Relaxed structures from a DFT study of these cases:
- tetrakis(dimethylamido)hafnium adsorbed on a full inhibitor layer of aniline (bound by aniline → aniline*; 0.9 per nm²) on amorphous Al2O3 with 7.2 F per nm²
- the reaction [C6H6N]H* + Hf(NMe2)4 → [C6H6N]Hf(NMe2)3* + HNMe2 (Hf(NMe2)4 = tetrakis(dimethylamido)hafnium) at a full inhibitor layer of aniline (bound by aniline → aniline*; 0.9 per nm²) on amorphous Al2O3 with 7.2 F per nm²
- the reaction Hf(NMe2)4 → Hf(NMe2)3* + NMe2* (Hf(NMe2)4 = tetrakis(dimethylamido)hafnium) at a full inhibitor layer of aniline (bound by aniline → aniline*; 0.9 per nm²) on amorphous Al2O3 with 7.2 F per nm²

They can include metastable forms and reference structures, such as a clean host or a free molecule. Learned potentials proposed many of the starting structures, and made any amorphous part.

A slab (Al36C12F8H30HfN4O53), relaxed in r2SCAN+rVV10 with the first 52 atoms held:
144
Lattice="10.3634 0 0 -0.0736 10.699 0 0 0 30" pbc="T T F"
H 0.559 4.656 6
H 9.607 0.713 6.199
H 5.632 10.403 6.731
O 0.467 5.129 6.829
O 9.748 10.666 6.761
H 9.216 6.821 7.071
O 5.081 10.394 7.52
H 5.85 3.325 7.611
H 1.074 0.032 7.696
O 8.667 6.339 7.703
O 9.895 2.857 7.856
O 7.309 9.059 7.923
O 7.394 1.112 8.008
O 5.21 2.731 8.013
O 2.407 3.369 8.13
Al 9.449 4.684 8.081
Al 1.776 5.05 8.104
O 2.843 6.349 8.106
Al 8.641 10.293 8.097
O 1.708 0.529 8.281
Al 1.059 2.227 8.485
Al 5.694 1.061 8.626
O 7.882 4.029 8.639
O 9.609 8.793 8.656
Al 8.473 2.212 8.85
Al 5.698 9.097 8.78
Al 8.071 7.672 8.858
O 3.776 9.044 9.201
Al 3.864 3.176 9.336
O 0.419 4.942 9.326
O 9.387 0.712 9.424
Al 3.141 7.388 9.432
O 4.031 1.361 9.509
O 6.329 7.542 9.528
Al 2.936 10.63 9.5
O 5.972 10.427 9.972
Al 6.879 4.149 10.114
O 0.801 2.328 10.245
O 5.134 4.168 10.174
Al 10.305 8.272 10.16
O 1.593 7.613 10.329
O 9.011 7.104 10.36
O 7.605 2.534 10.503
O 2.728 4.054 10.619
Al 0.226 0.58 10.739
O 4.096 6.629 10.674
Al 0.954 4.024 10.781
O 1.936 10.629 10.955
O 7.274 5.504 11.122
Al 5.875 6.843 11.183
O 9.971 9.604 11.252
Al 4.009 4.947 11.604
Al 8.878 5.943 11.689
Al 5.902 10.09 11.687
O 10.062 4.603 11.867
Al 8.135 1.845 12.038
Al 1.988 7.246 12.044
O 9.805 1.254 12.239
O 6.351 8.368 12.215
O 7.019 0.564 12.486
O 2.478 5.629 12.52
O 5.214 5.712 12.649
O 0.319 7.46 12.666
Al 2.6 10.428 12.697
O 4.468 10.544 12.672
Al 10.084 9.146 12.909
O 2.766 8.538 12.981
O 8.043 3.241 13.102
O 2.307 1.432 13.342
O 5.225 2.466 13.32
O 8.641 5.952 13.472
O 0.891 10.2 13.606
Al 9.531 4.322 13.684
Al 0.455 1.222 13.763
Al 5.727 0.69 13.941
F 0.396 3.016 13.868
Al 7.064 8.414 13.952
O 8.85 8.557 13.989
Al 3.616 2.334 14.073
Al 6.645 3.159 14.189
Al 2.267 5.232 14.261
Al 9.946 6.949 14.345
Al 5.151 5.936 14.392
O 0.56 5.44 14.471
O 3.234 3.891 14.585
Al 2.755 8.138 14.726
O 6.622 9.958 14.656
O 3.473 6.527 14.839
O 6.502 7.018 14.851
O 6.153 4.605 15.009
F 4.281 1.038 15.085
O 9.497 1.197 15.097
O 6.84 1.68 15.114
F 1.056 7.875 15.171
O 8.768 4.117 15.359
Al 7.917 0.338 15.488
Al 7.623 5.579 15.584
F 3.381 9.36 15.615
F 8.997 6.736 15.877
Al 9.531 2.717 16.134
F 0.784 2.858 16.505
F 8.112 10.422 17.003
H 6.507 4.48 17.284
F 8.536 2.648 17.525
H 1.184 5.304 17.493
N 7.121 5.282 17.457
H 4.45 5.184 17.742
C 6.249 6.364 17.843
C 4.871 6.171 17.924
H 10.138 6.26 17.978
H 7.848 7.798 17.99
C 6.779 7.634 18.068
C 4.035 7.24 18.232
H 2.965 7.079 18.286
C 0.565 5.598 18.355
C 5.938 8.693 18.376
C 4.562 8.502 18.459
H 6.369 9.674 18.527
H 6.903 1.601 18.672
H 3.908 9.336 18.679
H 1.693 3.204 18.788
N 0.007 4.443 19.022
H 1.187 6.193 19.04
Hf 8.371 4.371 19.138
C 1.02 3.57 19.574
C 6.994 1.611 19.757
H 7.561 0.714 20.044
H 0.553 2.706 20.051
H 5.986 1.511 20.187
N 7.64 2.822 20.234
H 1.626 4.092 20.328
N 8.057 5.851 20.477
H 9.944 6.752 20.616
H 6.063 5.189 20.659
H 8.578 7.881 20.734
H 6.263 6.945 20.765
C 6.72 5.982 21.03
C 8.932 6.874 21.002
C 7.667 2.827 21.687
H 8.218 1.956 22.07
H 6.652 2.779 22.111
H 8.153 3.727 22.066
H 6.738 5.907 22.127
H 8.981 6.831 22.1
